Simulation summary

Calculations on the (001) face of Ta2NiGe (P2_1/m) (13.1 Å thick) with DFT (r2SCAN) yield a DOS near EF (about ±0.2 eV) of 0.680 states/eV per atom. With GAM, we obtain for the (001) surface of TaNi4P2 (P42/mnm) (8.7 Å film) a DOS near EF (about ±0.2 eV) of 0.717 states/eV per atom.